DFT results

Within HSE06 hybrid DFT, a neutral missing lanthanum atom in BiPd₆La [P4/mmm] (32-atom supercell) is found to have a density of electronic states g(E) within roughly 0.4 eV on either side of the Fermi level of 0.288 states/eV per atom. Within rev-vdW-DF2, a neutral missing tungsten atom (next to 2 Se and 4 Te) in ordered W₀.₅Mo₀.₅Se₀.₅Te₁.₅ [Pmm2] (vs. pure elements, 24 atoms/cell) (remark: doubtful: it includes the strain energy of another functional's geometry) is found to have a formation enthalpy of 2.72 eV. Zn₂La₃Sr [P4/mmm] was studied in PET-OMat-S (machine-learned potential) (remark: without LO-TO splitting), where its highest Γ-point phonon frequency equals 116 cm^-1. Within PET-OMat-S+D3(BJ) (machine-learned potential), a (100)-oriented surface of SrBaSi [Pnma] (thickness t = 4.2 Å) is found to have a surface formation energy of 0.57 J/m^2. Within r2SCAN meta-GGA, AlGa₃NAs₃ [Pmm2] is found to have a cell length a of 3.777 Å, a lattice parameter b of 3.841 Å and a lattice parameter c of 10.54 Å. An iron-for-manganese substitution in MnNa₂GeO₄ [Pc] (1 out of 4) was studied in HSE06 hybrid DFT, where its substitution energy equals 0.81 eV. A carbon-for-nitrogen substitution (site 3 of 4) in ZrHf₆N₇ [C2/m] (1 out of 21) was studied in HSE06 hybrid DFT, where its substitution energy equals 0.84 eV. A (010)-oriented surface of Al₂InAs₃ [Cc] (thickness t = 12.3 Å) was studied in HSE03, where its CBM depth below vacuum equals 3.93 eV. Within DFT-LDA, Ga₃In₁₂SiN₁₄ [I-4] is found to have a maximum site-projected spin moment of 0.274 μ_B. As substituting for Nb in AlB2-type NbB2 [P6/mmm] (1 in 8) was studied in rev-vdW-DF2, where its density of electronic states g(E) within roughly 0.4 eV on either side of the Fermi level equals 0.318 states/eV per atom. Within PBEsol+DMFT, a (0001) film of Co₃Ti (~8 Å thick) is found to have a largest lasting magnetic moment of any d shell in the paramagnetic regime of 0.574 μ_B, a largest unscreened (instantaneous) d-shell local moment of 1.627 μ_B and a QP mass enhancement of 1.788. Within rVV10, CaCl2 [P42/mnm] is found to have a calculated largest eigenvalue gap in the neighborhood of the Fermi level of 5.165 eV and a calculated gap between the highest occupied and lowest unoccupied levels of 5.165 eV. Measurements on CaCl2 (Pnnm) find a band gap of 10.5 eV (single crystal, XPS and quantum yield). Within GGA-PBEsol, Ce substituting for Zr in rock-salt ZrN [Fm-3m] (1 in 16) is found to have a substitution energy of 0.99 eV. Within r2SCAN meta-GGA, Cu₂NiCo₂ [R-3m] is found to have a ΔHf of 0.06 eV/atom. Within r2SCAN meta-GGA, P substituting for N in RbVN2 [Fd-3m] (1 in 16) (remark: doubtful: the cell's symmetry or starting geometry may have kept it from a lower structure) is found to have a cell length a of 8.360 Å, an average distance from the dopant site to its 2 nearest neighbors of 2.197 Å and a volumetric strain based on volume per atom of 4.289 %. Within PET-MAD-S 1.6 (machine-learned potential), Sc₂Y₂CSb₂ [I4/mmm] is found to have a polycrystalline shear modulus in the Voigt-Reuss-Hill approximation of 42.39 GPa, a VRH-averaged elastic modulus E of 106.5 GPa, a C11 of 150.3 GPa, a C12 of 34.23 GPa, a C13 of 31.59 GPa and a C33 of 159.7 GPa. The (100) surface of Mg2Rh2Al [P4/mbm] (9.4 Å film) was studied in DFT-LDA, where its density of electronic states g(E) within roughly 0.2 eV on either side of the Fermi level equals 0.454 states/eV per atom. Within GGA-PBEsol, a neutral missing manganese atom in Ni₅Mn₂Si [Pbam] (32-atom supercell) is found to have an average outward movement of the atoms coordinating the defect site of -0.040 Å and a greatest distance moved by any host atom of 0.093 Å. Within HSE06+D3, a sheet of SnHf₂Se₆ [P-31m] (layer count 2) is found to have a calculated electronic band gap of 0.81 eV. The (100) surface of BeHgZn3Te5 [Imm2] (6.4 Å film) was studied in r2SCAN meta-GGA, where its calculated electronic band gap equals 1.44 eV. Within MACE-MPA-0 (machine-learned potential), V2Au [C2/m] is found to have a frequency of the lowest Γ-point optical mode (negative values denote imaginary frequencies) of 75.65 cm^-1. Within r²SCAN+SOC, a lead-for-gallium substitution (next to 8 Ga and 4 Nb) in Ga₆NbTi [P4/mmm] (1 out of 24) (remark: doubtful: it includes the strain energy of another functional's geometry) is found to have a substitution energy of 2.35 eV. Within vdW-DF2, a neutral palladium-on-zinc antisite (site 2 of 3) in ordered Mg₀.₂₅Zn₀.₇₅Pd [P4/mmm] (32-atom supercell) is found to have a density of electronic states g(E) within roughly 0.4 eV on either side of the Fermi level of 0.227 states/eV per atom. A (001)-oriented surface of VSiO₃ [C2/c] (thickness t = 5.0 Å) was studied in GGA-PBEsol (remark: not the ground state), where its electron work function equals 4.68 eV. Within GGA-PBEsol, Ni substituting for Co in Mn7Co [Fm-3m] (1 in 4) is found to have a substitution energy of 0.06 eV. Within GGA-PBEsol, Ni₅MgP₂ [Immm] is found to have a θD from elastic constants of 462.6 K. Within MS-B86bl, a (100)-oriented surface of Pb₃SSeTe [C2/m] (thickness t = 19.5 Å) is found to have an ionization energy of 4.32 eV. Within HSE06 hybrid DFT, the (110) surface of ScHfZn2 [Fm-3m] (6.9 Å film) (remark: doubtful: it includes the strain energy of another functional's geometry) is found to have a surface formation energy of 1.63 J/m^2. Within GAM, a chlorine-for-sulfur substitution (site 2 of 3) in ordered MgPb₂S₁.₅Se₁.₅ [P1] (1 out of 6) (remark: doubtful: it includes the strain energy of another functional's geometry) is found to have a substitution energy of -0.27 eV. Within PET-OMat-S (machine-learned potential), a (10-10)-oriented surface of MgSr₂S₃ [P-3m1] (thickness t = 14.0 Å) is found to have a surface formation energy of 0.79 J/m^2. Within HSE06 hybrid DFT, a palladium-for-nickel substitution (site 1 of 3) in Ni₇Ta [P-6m2] (1 out of 21) is found to have a density of electronic states g(E) within roughly 0.4 eV on either side of the Fermi level of 0.693 states/eV per atom. Within GGA-PBEsol, MoW5Si2 [P-4m2] is found to have a K0 of 292 GPa.